When an O vacancy near the interface of m-ZrO2(001) on a-SiO2 (interface 1, 1.5 Å deep in monoclinic ZrO2, 3 bonds to Zr) is calculated with HISS (remark: one site in one model; the same calculation in HSE06 missed its lab check), the defect level (+1/0) measured from the valence band edge of monoclinic ZrO2 is 4.63 eV and the defect level (0/-1) measured from the valence band edge of monoclinic ZrO2 is 5.51 eV.